| compound | space group | functional | result |
|---|---|---|---|
| Nb2MoTe6 | C2/m, no. 12 | r2SCAN+rVV10 | mean atoms-in-molecules (AIM) charge on Nb 1.22 e; mean atoms-in-molecules (AIM) charge on Mo 0.52 e; mean atoms-in-molecules (AIM) charge on Te -0.49 e |
| ScMnZn4 | F-43m, no. 216 | DFT (r2SCAN) | calculated electronic band gap 0.0 eV |